Computed values

compound & space group & case & functional & remark & surface energy [J/m²] \\
\hline
Fe$_{2}$HfSi$_{2}$ & Pbcm & (010) facet, 6.9 Å film & GGA-PBEsol & doubtful & 2.65 \\
Pt6Cu5Al & Cmmm & (010) surface, 17.6 Å film & EAM (force field) & - & 2.47 \\
CaSiN2 & I-42d & (110) surface, 9.2 Å film & GGA-PBEsol & - & 1.61 \\
Au$_{3}$InSc$_{4}$ & R$\bar{3}$m & (11$\bar{2}$0) facet, 4.8 Å film & PET-MAD-S 1.6 (machine-learned potential) & - & 1.15 \\
IrB & P4/nmm & (100) surface, 8.5 Å film & HISS & doubtful: it includes the strain energy of another functional's geometry & 2.82 \\
Ba$_{2}$Ga$_{2}$Pd & C2/m & (001) facet, 10.6 Å film & PET-MAD-S 1.6 (machine-learned potential) & - & 0.57 \\
AuIn$_{2}$Pd$_{8}$ & C2/m & (001) facet, 12.1 Å film & r2SCAN+SOC & doubtful: it includes the strain energy of another functional's geometry & 1.49 \\
Ge$_{2}$NbSi$_{2}$W & C2/m & (100) facet, 12.2 Å film & GGA-PBEsol & - & 1.96 \\
As$_{2}$CaCo$_{2}$ & P4/nmm & (100) facet, 6.1 Å film & r²SCAN & doubtful: it includes the strain energy of another functional's geometry & 1.00 \\
BaGa$_{3}$ & P6$_{3}$/mmc & (10$\bar{1}$1) facet, 10.9 Å film & r2SCAN+D3(BJ) & doubtful: it includes the strain energy of another functional's geometry & 0.69 \\
Ir$_{3}$La$_{2}$Ru & P6$_{3}$/mmc & (10$\bar{1}$0) facet, 9.4 Å film & GGA-PBEsol & - & 1.78 \\
CdSb$_{2}$Sr$_{2}$ & Cmc2$_{1}$ & (010) facet, 8.8 Å film & HSE12 & doubtful: it includes the strain energy of another functional's geometry & 0.57 \\
CuOPTh & P4/nmm & (100) facet, 11.6 Å film & SevenNet-l3i5 (machine-learned potential) & - & 1.18 \\
CaLa$_{2}$Mg & P4mm & (110) facet, 10.4 Å film & BEEF-vdW & doubtful: it includes the strain energy of another functional's geometry & 0.72 \\
AlRu$_{4}$Ta$_{2}$Ti & P4/mmm & (110) facet, 6.6 Å film & HSE & doubtful: it includes the strain energy of another functional's geometry & 2.68 \\
Li2PbF6 & P-31m & (11-20) surface, 10.1 Å film & vdW-DF3-opt2 & doubtful: it includes the strain energy of another functional's geometry & 0.92 \\
ordered Cs$_{0.2}$Rb$_{0.8}$Br & I4/mmm & (110) facet, 3.5 Å film & HSE & - & 0.10 \\
Bi$_{2}$SeTe$_{2}$ & P2$_{1}$/m & (010) facet, 8.7 Å film & HISS & doubtful: it includes the strain energy of another functional's geometry & 0.17 \\
Ta7Cr6 & R-3m & (10-11) surface, 4.2 Å film & r²SCAN & - & 3.33 \\
BaSr & P-3m1 & (10-10) surface, 3.7 Å film & MS0 & doubtful: it includes the strain energy of another functional's geometry & 0.36 \\
ordered AlAs$_{0.2}$Sb$_{0.8}$ & Imm2 & (100) facet, 8.6 Å film & PBEsol+D3(BJ) & doubtful: it includes the strain energy of another functional's geometry & 0.91 \\
CoCuSn2 & P-6m2 & (11-20) surface, 8.0 Å film & HSE12s & doubtful: it includes the strain energy of another functional's geometry & -0.33 \\
GaRhSr & P4/nmm & (100) facet, 4.4 Å film & r²SCAN & - & 0.98 \\
Cu$_{2}$Se$_{2}$Sr & P$\bar{3}$m1 & (11$\bar{2}$0) facet, 8.2 Å film & rev-vdW-DF2 & doubtful: it includes the strain energy of another functional's geometry & 0.53 \\
HfWO4 & I41md & (110) surface, 9.6 Å film & HSE & doubtful: it includes the strain energy of another functional's geometry & 1.14 \\
Cl$_{6}$K$_{2}$LiSc & I4/m & (100) facet, 6.9 Å film & r2SCAN+rVV10 & - & 0.35 \\
Au$_{2}$Pd$_{5}$Te & I4/mmm & (100) facet, 6.1 Å film & PET-OMAD-S (machine-learned potential) & - & 1.32 \\
Fr$_{2}$I$_{4}$Sn & I4/mmm & (100) facet, 12.3 Å film & HSE12s & doubtful: it includes the strain energy of another functional's geometry & 0.07 \\
AgHfZr & P4/mmm & (110) facet, 9.0 Å film & MS0 & doubtful: it includes the strain energy of another functional's geometry & 1.90 \\
Pt3AuSb8 & R-3 & (0001) surface, 7.5 Å film & GGA-PBEsol & - & 1.24 \\
ZnO & R3m & (11-20) surface, 8.1 Å film & r2SCAN+D3(BJ)-ATM & - & 1.30 \\
Mo$_{2}$V$_{7}$ & C2/m & (001) facet, 8.5 Å film & r2SCAN+rVV10 & - & 3.25 \\